CuMnGaS3 (Cm) by r²SCAN -> volumetric mass density 4.03 g cm⁻³, energy above the lowest-energy combination of other phases 23 meV per atom, cohesion energy 3.96 eV atom⁻¹
cubic Ga8As7P (#216) by r²SCAN -> volumetric mass density 5.15 g cm⁻³, energy above the lowest-energy combination of other phases 3 meV per atom, cohesion energy 3.35 eV atom⁻¹